DFT results

| crystal | symmetry | system | method | remark | result |
|---|---|---|---|---|---|
| pristine surface of amorphous Al2O3 | - | Ti atom (bonded to 4 Cl, and to 2 O of the surface) of intact adsorbed TiCl4, θ = 0.90 nm⁻² | PBEsol ΔSCF on r2SCAN+rVV10 geometries | its lab check passed, but had no case like this; one small patch, and a learned potential made the glass; its calibration, in a metal, may not carry over; at best metastable, as a reacted form is lower; less sure, as electrons probably drifted into a level that the hole pulls down; less sure for a transition metal in a compound | core-level Ti 2p3/2 binding energy (from the vacuum level of the adsorbate-free surface, calibrated to one measured line) 463.65 eV |
| TiN(111) capped by a complete NH layer occupying the next N layer's sites | - | reaction N-TiCl3* + NH → N-TiCl2(NH)* + Cl (ligand's substitution by a radical; following N-H* + TiCl4 → N-TiCl3* + HCl; the grafted Ti is bonded to one N and two NH of the surface), lateral cell area of 0.93 nm² | r2SCAN+rVV10 | - | length of the new Ti-N bond in the product 1.72 Å |
| Mn-substituted SiGe (F-43m, 1.56% Mn occupancy on the Ge site, 3.7×10²⁰ cm⁻³) | - | ordered alloy phase, periodic dopants in the neutral charge state, undoped r2SCAN lattice vectors, spin-orbit effects omitted | DFT (r2SCAN) | not checked against measurements; its carriers are neither clearly free nor bound | shift on doping of the lowest level into which the conduction band edge splits (minority spin) -0.035 eV; spectral weight of the lowest level into which the conduction band edge splits (minority spin) 86 %; shift on doping of the second-lowest level into which the conduction band edge splits (minority spin) 0.392 eV; spectral weight of the second-lowest level into which the conduction band edge splits (minority spin) 8 % |
| β-Ga2O3 | - | V(Ga)–Be(Ga) pair, charge -1, spin 1/2, on the Ga site with 4 O at a mean 1.84 Å and the Ga site with 6 O at a mean 2.00 Å, about C1 symmetry, nucleus: O with 1 O at 1.30 Å and 1 Ga at 1.97 Å, 1.3 Å from the atom with the most spin | hybrid DFT (HSE06) | this charge is never the stable one; the ground state is unsure | net p spin on the atom (in its PAW sphere) 0.367 electrons |
| baddeleyite-type HfO2 | - | Si(Hf)–Nb(Hf) pair, charge -2, spin 1/2, about C1 symmetry, nucleus: O with 1 Si at 1.65 Å, 1 Hf at 2.11 Å and 1 Nb at 2.16 Å, 2.16 Å from the atom with the most spin | hybrid DFT (HSE06) | may be spin-contaminated | isotropic ¹⁷O hyperfine coupling a 55.8 MHz; axial ¹⁷O hyperfine coupling b (A∥ = a + 2b) 11.1 MHz; quadrupole coupling eQVzz/h of ¹⁷O -3.28 MHz; field-gradient asymmetry η 0.75; net spin on the atom (in its Voronoi cell) 0.015 electrons; net s spin on the atom (in its PAW sphere) -0.006 electrons |
| zinc-blende GaP | F-43m | Zr on Ga's site, net spin 1 μB at charge 0 and 2 μB at charge -1 | HSE06 + one-dimensional multiphonon theory | other routes probably dominate; such values missed their lab check badly, and real capture can be far faster | direct multiphonon capture cross-section at 300 K (electron capture at charge 0) 6.8e-17 cm²; direct multiphonon capture cross-section at 150 K (electron capture at charge 0) 2.8e-17 cm²; direct multiphonon capture cross-section at 450 K (electron capture at charge 0) 1.4e-16 cm²; direct multiphonon capture coefficient at 300 K (electron capture at charge 0) 1.3e-09 cm³/s; activation energy of the capture cross-section near 300 K (electron capture at charge 0) 0.04 eV |
| intermediate of the gas-phase ligand exchange BBr3 + Al(N(CH3)2)3 → BBr2N(CH3)2 + Al(N(CH3)2)2Br | - | spin singlet, original and newly formed bonds coexisting | PW6B95-D3(BJ)//ωB97X-D3(BJ) | not checked against measurements | enthalpy at 298 K relative to the separated reactants -179.7 kJ/mol |
| In-Ga-O in the amorphous phase (In:Ga at. ratio 1:2) | - | In atom (bonded to 6 O; 3.36 Å from the defect) at interstitial H (charge -1; as H on metal; nearest metals In at 1.8 Å, Ga at 1.9 Å, Ga at 2.6 Å, In at 2.7 Å and Ga at 3.2 Å) | LAK on r2SCAN geometries | such values missed their lab check, which had only other elements; a learned potential made the glass; usually not the lowest form at this charge | quadrupole coupling C_Q of ¹¹⁵In -235 MHz |
| 4H-SiC | - | Ga(Si)–Be(Si) pair, 4H polytype, charge -1, on the Si site with 4 C at 1.89 to 1.90 Å, atom: Ga with 4 C at 1.98 to 2.06 Å, part of the defect | PBEsol ΔSCF on r2SCAN geometries | such values missed their lab check, which had only other elements; the ground state's spin is unsure | core-level Ga 2p binding-energy shift (relative to Ga on Si's site at charge -1) 0.17 eV |
| α-cristobalite SiO2(101) with 4.9 single silanols per nm² | - | band of the O-H stretch of hydrogen-bonded OH bonded to Hf and Si (one mode per cell) at the reacting site after the step O-HfCl3* + H2 → O-HfHCl2* + HCl (earlier: HfCl4 binds at O-H and loses Cl as HCl), 1.6 nm² cell | rev-vdW-DF2 | such values missed their lab check in r2SCAN+rVV10; the product may have lower forms | harmonic wavenumber 3409 cm-1 |
| Nb | Im-3m | dissolved K | RPBE on r2SCAN geometries | the same calculation in r2SCAN missed its lab check on differences between solutes | equilibrium activation energy of diffusion by vacancies, from its most stable site 2.49 eV |
| polar orthorhombic (Pca21) HfO2 with Y on 6.25% of the cation sites and compensating vacancies on 1.56% of the O sites | - | (001) film at +1% biaxial strain, one quasi-random Hf30Y2O63 cell, lowest unconstrained path found for polarization reversal in 32 formula units | HSE06 on r2SCAN+rVV10 geometries | not checked against measurements; the path passes a structure below both polar states | switching barrier 16.8 meV per formula unit |